formula & case & functional & remark & result \\
\hline
amorphous In-Zn oxide (In:Zn = 2:1) & O atom (bonded to 4 In; 3.16 Å from the defect) at interstitial H (charge +1; as a hydroxyl; nearest metals Zn at 2.4 Å, Zn at 2.6 Å, In at 2.7 Å, In at 2.9 Å and In at 2.9 Å) & LAK on r2SCAN geometries & such values missed their lab check; a learned potential made the glass & C_Q (e²qQ/h) of ¹⁷O -2.66 MHz \\
amorphous In-Ga-Zn-O (In:Ga:Zn = 1:1:2) & O atom (bonded to 1 In and 2 Zn; 3.62 Å from the defect) at an O vacancy with one H 3.1 Å away (charge -1; as H on metal; the missing O was bonded to 1 In, 1 Ga and 2 Zn; the metals nearest to the vacant site are In at 1.7 Å, In at 2.1 Å, Zn at 2.2 Å, Ga at 2.7 Å and Zn at 3.2 Å) & LAK on r2SCAN geometries & such values missed their lab check; a learned potential made the glass; metals trap two of the electrons, and in HSE06 such forms are almost never as stable as charge +1; includes a lasting rearrangement of the glass & C_Q (e²qQ/h) of ¹⁷O 4.46 MHz \\
amorphous In-Zn-O with In:Zn = 1:3 & O atom (bonded to 1 In and 2 Zn; to 1 In and 3 Zn without the defect; 2.77 Å from the defect) at interstitial H (charge -1; as H on metal; nearest metals Zn at 1.6 Å, In at 1.9 Å, Zn at 2.7 Å, Zn at 3.0 Å and Zn at 3.1 Å) & LAK on r2SCAN geometries & such values missed their lab check; a learned potential made the glass; usually not the lowest form at this charge & C_Q (e²qQ/h) of ¹⁷O 4.36 MHz \\
amorphous In-Zn-O with In:Zn = 5:1 & O atom (bonded to 4 In; 3.10 Å from the defect) at an O vacancy (charge 0; the missing O was bonded to 3 In; nearest metals In at 1.6 Å, In at 1.9 Å, In at 2.1 Å, In at 3.6 Å and In at 3.6 Å) & r2SCAN & such values missed their lab check; a learned potential made the glass & C_Q (e²qQ/h) of ¹⁷O 1.41 MHz; quadrupolar asymmetry parameter η_Q 0.64 \\
amorphous In-Ga-Zn-O (In:Ga:Zn = 2:1:3) & O atom (of a hydroxyl; neighbours Ga at 1.91 Å (which has 4 O), Zn at 2.23 Å (5 O), In at 2.30 Å (6 O); H at 1.012 Å; 1.01 Å from the defect) at interstitial H (charge +1; as a hydroxyl; nearest metals Ga at 2.2 Å, Zn at 2.4 Å, Zn at 2.6 Å, Ga at 2.9 Å and In at 2.9 Å) & r2SCAN & such values missed their lab check; a learned potential made the glass & C_Q (e²qQ/h) of ¹⁷O 4.03 MHz; quadrupolar asymmetry parameter η_Q 0.76 \\
amorphous In-Zn-O with In:Zn = 1:1 & O atom (bonded to 1 In and 3 Zn; 3.05 Å from the defect) at interstitial H (charge -1; as H on metal; nearest metals Zn at 1.6 Å, In at 2.0 Å, In at 2.7 Å, Zn at 2.7 Å and Zn at 2.8 Å) & HSE06 on r2SCAN geometries & such values missed their lab check; a learned potential made the glass; usually not the lowest form at this charge; includes a lasting rearrangement of the glass & C_Q (e²qQ/h) of ¹⁷O -1.85 MHz \\
amorphous In-Ga-O with In:Ga = 3:1 & O atom (bonded to 2 In and 1 Ga; 2.24 Å from the defect) at an O vacancy holding one H (charge +1; as H on metal; the missing O was bonded to 3 In and 1 Ga; nearest metals In at 2.0 Å, In at 2.1 Å, Ga at 2.1 Å, In at 2.7 Å and Ga at 3.7 Å) & LAK on r2SCAN geometries & such values missed their lab check; a learned potential made the glass & C_Q (e²qQ/h) of ¹⁷O 6.03 MHz \\
amorphous In-Ga-Zn-O (In:Ga:Zn = 4:2:3) & O atom (bonded to 1 Ga and 2 Zn; 3.63 Å from the defect) at an O vacancy with one H 2.8 Å away (charge -1; as H on metal; the missing O was bonded to 3 In; the metals nearest to the vacant site are In at 1.9 Å, In at 2.0 Å, In at 2.5 Å, In at 3.1 Å and In at 3.2 Å) & LAK on r2SCAN geometries & such values missed their lab check; a learned potential made the glass; metals trap two of the electrons, and in HSE06 such forms are almost never as stable as charge +1 & C_Q (e²qQ/h) of ¹⁷O 4.54 MHz \\